Computed values

Calculations on Ir<sub>2</sub>Mo<sub>3</sub>Ni (P-6m2) with PET-OMat-S (machine-learned potential) (remark: without LO-TO splitting) yield a highest-frequency Γ mode without LO–TO splitting of 242 cm⁻¹.
Calculations on Cd<sub>2</sub>MgTe<sub>6</sub>Zn<sub>3</sub> (P3m1) with SevenNet-l3i5 (machine-learned potential) (remark: without LO-TO splitting) yield a highest-frequency Γ mode without LO–TO splitting of 243 cm⁻¹.
With PBEsol, we obtain for C<sub>4</sub>H<sub>7</sub>I<sub>2</sub>NS<sub>2</sub> (Cc) (+2.4% axial strain in the [010] direction) (remark: without LO-TO splitting) a highest-frequency Γ mode without LO–TO splitting of 3053 cm⁻¹.
Calculations on C<sub>8</sub>H<sub>4</sub>N<sub>2</sub>S<sub>2</sub> (P2<sub>1</sub>/c) (at a pressure of 2 GPa) with rVV10 (remark: without LO-TO splitting) yield a highest-frequency Γ mode without LO–TO splitting of 3151 cm⁻¹.
Calculations on C<sub>10</sub>H<sub>2</sub>Cl<sub>2</sub>O<sub>2</sub>S<sub>2</sub> (P2<sub>1</sub>/c) with rVV10 (remark: without LO-TO splitting) yield a highest-frequency Γ mode without LO–TO splitting of 3162 cm⁻¹.
With PET-OMat-S (machine-learned potential), we obtain for Ir<sub>2</sub>PdSi<sub>2</sub> (P4/mbm) (remark: without LO-TO splitting) a highest-frequency Γ mode without LO–TO splitting of 474 cm⁻¹.
Calculations on Al<sub>4</sub>Ir<sub>3</sub>Pt (Im-3m) with MACE-MPA-0 (machine-learned potential) (remark: without LO-TO splitting) yield a highest-frequency Γ mode without LO–TO splitting of 298 cm⁻¹.
With GFN1-xTB (tight binding), we obtain for Pb<sub>4</sub>Se<sub>2</sub>SnTe<sub>3</sub> (I4mm) (remark: without LO-TO splitting) a highest-frequency Γ mode without LO–TO splitting of 187 cm⁻¹.
With r²SCAN+D3(BJ), we obtain for C<sub>10</sub>H<sub>12</sub>Br<sub>2</sub>CuN<sub>4</sub>O<sub>2</sub> (P-1) (at a pressure of 2 GPa) (remark: without LO-TO splitting) a highest-frequency Γ mode without LO–TO splitting of 3239 cm⁻¹.
Calculations on GeSi5 (P-3m1) with PBEsol (remark: without LO-TO splitting) yield a highest-frequency Γ mode without LO–TO splitting of 503 cm⁻¹.
Calculations on IrCuHgGa (I-4m2) with PET-MAD-S 1.6 (machine-learned potential) (remark: doubtful: it relaxed to a cell whose proportions differ from the given one's by over 8%; without LO-TO splitting) yield a highest-frequency Γ mode without LO–TO splitting of 175 cm⁻¹.
With PBEsol, we obtain for CuF<sub>6</sub>GeRb (P312) (remark: without LO-TO splitting) a highest-frequency Γ mode without LO–TO splitting of 556 cm⁻¹.
Calculations on Ta2CoAl3 (R-3m) with SevenNet-l3i5 (machine-learned potential) (remark: without LO-TO splitting) yield a highest-frequency Γ mode without LO–TO splitting of 592 cm⁻¹.
With MACE-MPA-0 (machine-learned potential), we obtain for ordered PbZnS<sub>0.5</sub>Se<sub>1.5</sub> (Cm) (remark: without LO-TO splitting) a highest-frequency Γ mode without LO–TO splitting of 234 cm⁻¹.
Calculations on AlAu<sub>2</sub>BaSn (P4/nmm) with PET-MAD-S 1.6 (machine-learned potential) (remark: without LO-TO splitting) yield a highest-frequency Γ mode without LO–TO splitting of 268 cm⁻¹.
Calculations on MoNi3 (Pm-3n) with GAM (remark: without LO-TO splitting) yield a highest-frequency Γ mode without LO–TO splitting of 398 cm⁻¹.
With PET-OMat-S (machine-learned potential), we obtain for C<sub>6</sub>Mo<sub>2</sub>Si<sub>3</sub>Ta (P3m1) (remark: without LO-TO splitting) a highest-frequency Γ mode without LO–TO splitting of 753 cm⁻¹.
Calculations on AuCo<sub>4</sub>Ga<sub>5</sub> (P4/mmm) with SevenNet-l3i5 (machine-learned potential) (remark: without LO-TO splitting) yield a highest-frequency Γ mode without LO–TO splitting of 240 cm⁻¹.
Calculations on ordered Mg<sub>0.5</sub>Zn<sub>0.5</sub>LaGe (Immm) with PBEsol (remark: without LO-TO splitting) yield a highest-frequency Γ mode without LO–TO splitting of 257 cm⁻¹.
Calculations on Co<sub>5</sub>Ti<sub>3</sub> (Cmmm) with MACE-MPA-0 (machine-learned potential) (remark: without LO-TO splitting) yield a highest-frequency Γ mode without LO–TO splitting of 296 cm⁻¹.
With rVV10, we obtain for C26H10N4 (P-1) (remark: without LO-TO splitting) a highest-frequency Γ mode without LO–TO splitting of 3122 cm⁻¹.
With rigid-ion Morse (force field), we obtain for Ba<sub>2</sub>O<sub>9</sub>Sn<sub>3</sub>Sr (Cmmm) (remark: without LO-TO splitting) a highest-frequency Γ mode without LO–TO splitting of 758 cm⁻¹.
Calculations on SnV<sub>7</sub> (I4/mmm) with PBEsol (remark: without LO-TO splitting) yield a highest-frequency Γ mode without LO–TO splitting of 297 cm⁻¹.
Calculations on Ba<sub>2</sub>GaTe<sub>4</sub> (P2<sub>1</sub>/m) with PET-OMAD-S (machine-learned potential) (remark: without LO-TO splitting) yield a highest-frequency Γ mode without LO–TO splitting of 217 cm⁻¹.